diamond (carbon), substitutional Cu atom, net spin 2 μB at charge +1 and 3 μB at charge 0 by DD-r2SCAN (remark: the spin is unsure; such values missed their lab check) → vertical emission energy if radiative (electron capture at charge +1) 4.49 eV, vertical photoionization energy (electron release from charge 0) 4.84 eV, vertical emission energy if radiative (hole capture at charge 0) 0.75 eV, vertical photoionization energy (hole release from charge +1) 1.09 eV
zinc-blende Si0.5Ge0.5 (F-43m, cubic), Ni replacing Si, an ordered alloy, net spin 1 μB at charge +1 and 2 μB at charge 0 by DFT-r2SCAN (remark: the same atoms are lower as another defect; the spin is unsure; such energies were too low in their lab check) → vertical emission energy if radiative (electron capture at charge +1) 0.69 eV, vertical photoionization energy (electron release from charge 0) 0.75 eV, vertical photoionization energy (hole release from charge +1) 0.08 eV
monoclinic hafnium dioxide (P21/c, monoclinic), La–vacancy defect pair (La_Hf–V_O), on the O site with 3 Hf neighbours at a mean 2.08 Å, net spin 0 μB at charge +1 and 1 μB at charge 0 by DFT-HSE06 (remark: such energies were too low in their lab check) → vertical emission energy if radiative (electron capture at charge +1) 0.49 eV, vertical photoionization energy (electron release from charge 0) 2.98 eV
β-Ga2O3 (C2/m), interstitial N, net spin 2 μB at charge +1 and 1 μB at charge 0, in a metastable form at charge +1 by DFT-r2SCAN (remark: the host also self-traps holes; such energies were too low in their lab check) → vertical emission energy if radiative (hole capture at charge 0) 0.21 eV, vertical photoionization energy (hole release from charge +1) 2.68 eV
silicon, interstitial N atom, net spin 0 μB at charge +1 and 1 μB at charge 0 by DFT-r2SCAN (remark: such energies were too low in their lab check) → vertical emission energy if radiative (electron capture at charge +1) 0.45 eV, vertical photoionization energy (electron release from charge 0) 0.68 eV, vertical emission energy if radiative (hole capture at charge 0) 0.09 eV, vertical photoionization energy (hole release from charge +1) 0.32 eV
4H-SiC (P63mc), Ca on Si's site, on the quasi-cubic site of Si, net spin 2 μB at charge 0 and 1 μB at charge -1 by DD-r2SCAN (remark: the spin is unsure; such values missed their lab check) → vertical emission energy if radiative (electron capture at charge 0) 1.81 eV, vertical photoionization energy (electron release from charge -1) 2.65 eV, vertical emission energy if radiative (hole capture at charge -1) 0.85 eV, vertical photoionization energy (hole release from charge 0) 1.69 eV
monoclinic zirconium oxide, Li replacing Zr, net spin 1 μB at charge -2 and 0 μB at charge -3 by DFT-HSE06 (remark: one charge is never the lowest (negative U); such energies were too low in their lab check) → vertical emission energy if radiative (electron capture at charge -2) 2.45 eV
α-quartz silicon dioxide (P3221, trigonal), H–O defect pair (H_i–O_i), net spin 0 μB at charge +1 and 1 μB at charge 0, in a metastable form at charge 0 by DFT-r2SCAN (remark: a lower electronic state was found; such energies were too low in their lab check) → vertical emission energy if radiative (electron capture at charge +1) 0.66 eV, vertical photoionization energy (hole release from charge +1) 5.95 eV
gallium(III) arsenide, Pt replacing Ga, net spin 2 μB at charge +1 and 3 μB at charge 0 by DD-r2SCAN (remark: the spin is unsure; such values missed their lab check) → vertical emission energy if radiative (electron capture at charge +1) 1.02 eV, vertical photoionization energy (electron release from charge 0) 1.19 eV, vertical emission energy if radiative (hole capture at charge 0) 0.15 eV, vertical photoionization energy (hole release from charge +1) 0.32 eV
bixbyite indium sesquioxide (Ia-3, cubic), Be replacing In, on the In site with 6 O neighbours at a mean 2.19 Å, net spin 1 μB at charge 0 and 0 μB at charge -1 by DD-r2SCAN (remark: the same atoms are lower as another defect; such values missed their lab check) → vertical emission energy if radiative (electron capture at charge 0) 0.58 eV, vertical photoionization energy (electron release from charge -1) 2.91 eV
hexagonal lanthanum(III) oxide (P-3m1, trigonal), Mn replacing La, net spin 3 μB at charge +1 and 4 μB at charge 0, in a metastable form at charge +1 by DD-r2SCAN (remark: one charge is never the lowest (negative U); may be a broken-symmetry spin state; the host also self-traps holes; such values missed their lab check) → vertical emission energy if radiative (hole capture at charge 0) 0.14 eV, vertical photoionization energy (hole release from charge +1) 2.35 eV
β-silicon nitride, As replacing N, on the N site with 3 Si neighbours at a mean 1.74 Å, net spin 1 μB at charge -1 and 0 μB at charge -2, in a metastable form at charge -1 by DFT-HSE06 (remark: one charge is never the lowest (negative U); such energies were too low in their lab check) → vertical emission energy if radiative (electron capture at charge -1) 1.22 eV, vertical photoionization energy (electron release from charge -2) 3.05 eV, vertical emission energy if radiative (hole capture at charge -2) 2.72 eV, vertical photoionization energy (hole release from charge -1) 4.54 eV
ordered Hf0.5Zr0.5O2 (Pc, monoclinic), Co replacing Hf, net spin 4 μB at charge -1 and 3 μB at charge -2 by DFT-r2SCAN (remark: the host also self-traps holes; such energies were too low in their lab check) → vertical emission energy if radiative (hole capture at charge -2) 0.77 eV, vertical photoionization energy (hole release from charge -1) 2.64 eV
diamond-cubic Ge (Fd-3m), Cr on Ge's site, net spin 2 μB at charge 0 and 3 μB at charge -1 by HISS (remark: may be a broken-symmetry spin state; such values missed their lab check) → vertical emission energy if radiative (electron capture at charge 0) 0.48 eV, vertical photoionization energy (electron release from charge -1) 0.75 eV, vertical emission energy if radiative (hole capture at charge -1) 0.31 eV, vertical photoionization energy (hole release from charge 0) 0.58 eV
IGZO (P2/m, monoclinic), Sn–vacancy defect pair (Sn_Ga–V_O), with its cations ordered, on the O site with 2 Ga + 2 Zn neighbours at a mean 1.99 Å, net spin 1 μB at charge +2 and 0 μB at charge +1 by DD-r2SCAN (remark: one charge is never the lowest (negative U); the pair isn't bound at some charges; such values missed their lab check) → vertical emission energy if radiative (electron capture at charge +2) 1.31 eV, vertical photoionization energy (electron release from charge +1) 3.51 eV, vertical emission energy if radiative (hole capture at charge +1) 0.57 eV, vertical photoionization energy (hole release from charge +2) 2.78 eV
CuAu-I ordered InGaAs2 (P-4m2), Ir on Ga's site, net spin 1 μB at charge +1 and 2 μB at charge 0 by DD-r2SCAN (remark: the spin is unsure; such values missed their lab check) → vertical emission energy if radiative (electron capture at charge +1) 0.08 eV, vertical photoionization energy (electron release from charge 0) 0.36 eV, vertical emission energy if radiative (hole capture at charge 0) 0.29 eV, vertical photoionization energy (hole release from charge +1) 0.57 eV
gallium(III) nitride, Sc–vacancy defect pair (Sc_Ga–V_Ga), net spin 2 μB at charge +1 and 3 μB at charge 0 by DD-r2SCAN (remark: may be a broken-symmetry spin state; the spin is unsure; the pair isn't bound at some charges; such values missed their lab check) → vertical emission energy if radiative (electron capture at charge +1) 2.37 eV, vertical photoionization energy (electron release from charge 0) 3.36 eV, vertical emission energy if radiative (hole capture at charge 0) 0.33 eV, vertical photoionization energy (hole release from charge +1) 1.32 eV
aluminum nitride, interstitial C atom, net spin 1 μB at charge +1 and 2 μB at charge 0 by HISS (remark: the spin is unsure; such values missed their lab check) → vertical emission energy if radiative (electron capture at charge +1) 2.27 eV, vertical photoionization energy (electron release from charge 0) 4.54 eV, vertical emission energy if radiative (hole capture at charge 0) 2.07 eV, vertical photoionization energy (hole release from charge +1) 4.35 eV